Calculated properties

| Formula | Space group | Theory | Density of states at the Fermi level [per eV per atom] |
|---|---|---|---|
| Au2La5O2 | Fmmm | r2SCAN+rVV10 | 0.57 |
| Cu2Rh7Sr3 | R-3m | r²SCAN | 0.75 |
| Pd8PtSb2 | C2/m | r²SCAN | 0.60 |
| Au2CuPt | R3m | r²SCAN | 0.36 |
| BiCaPd2 | Pmmn | r²SCAN | 0.47 |
| B7CrNb3 | Cmcm | r²SCAN | 0.27 |
| Ba3Sr4Ag | P4/mmm | r²SCAN | 0.53 |
| CaGeSrZn | F-43m | r²SCAN | 0.068 |